DFT results

formula; system; method; remark; segregation energy from the film center, negative if favorable [eV per Zn]
free-standing ZrO₂ slab (parent phase: monoclinic P21/c, orientation: (001), cation layers: 6); bare 2×1 supercell of 54 Å² with 1 Zn substituting for Zr and 1 O vacancy, dopants in cation layer 2 from the surface; r2SCAN+rVV10; "this method missed its lab check; the doped film is only metastable with the dopants in the middle"; -0.558